Computed values

the study of a defect (r²SCAN+rVV10, against HSE06's band edges) predicts that Ni on In's site in CdInPS [R3m] has an energy of formation of the defect with the Fermi energy at the gap centre, in the growth limit that favours it of 2.15 eV.
DFT (r2SCAN) predicts that Hf3ZrO [R3] has a mean atomic volume of 18.4 A^3/atom.
DFT (r2SCAN) predicts that Ga$_2$Pd$_9$Ta [#123] has a volumetric mass density of 11.90 g cm⁻³, an energy above the convex hull of competing phases of 10 meV/atom, an E$_{coh}$ of 4.73 eV atom⁻¹ and an electronic DOS g(E$_F$) of 0.37 per eV per atom.
DFT (r2SCAN) predicts that Al$_4$Ru$_3$Li(211) surface [#229] has a work function Φ of 4.00 eV.
G₀W₀@r²SCAN (with r²SCAN's spin-orbit coupling added) predicts that cubic double perovskite barium magnesium tungstate has a theoretical G0W0+SOC direct band gap of 4.83 eV and a theoretical direct QP gap minus fundamental QP gap (G_0W_0, SOC included) of 0.07 eV.
DFT (r2SCAN) gives BaPt5Si12 [C2/m] a mean atomic volume of 17.0 A^3/atom.
r²SCAN+rVV10 gives the (102) surface of BeIn2Se4 [I-42m] a specific surface energy of 0.60 J m-2.
r²SCAN+U predicts that neodymium ferrite perovskite has a volumetric mass density of 6.90 g cm⁻³ and an energy above the convex hull of competing phases of -37 meV/atom. Experimentally, NdFeO3 (Pnma) has a density of 7.01 g/cm³ (orthorhombic).
the study of a defect (r²SCAN, against HSE06's band edges) gives calcium substituting for erbium (CaEr) in olivine ZnEr$_2$S$_4$ an energy of formation of the defect with the Fermi energy at the gap centre, in the growth limit that favours it of 0.00 eV and a defect formation energy at mid-gap on the lowest-energy site under the most favorable growth conditions of 0.00 eV.
r²SCAN+rVV10 predicts that Cr$_2$VC$_2$(011) surface [#63] (spin-paired calculation) has a specific surface energy of 3.12 J m-2.
B3LYP predicts that GaSi28C3 [I-43m] has a volumetric mass density of 2.51 g cm⁻³ and an energy above the convex hull of competing phases of 218 meV/atom.
DFT (r2SCAN) predicts that the (001) facet of hafnium diarsenide (HfAs$_2$) [#62] has a specific surface energy of 1.11 J m-2.